{"compound": "LaZnAsTe", "space_group": "R3m", "method": "r2SCAN+rVV10", "remark": "without LO-TO splitting", "top zone-centre optical mode [cm-1]": 218}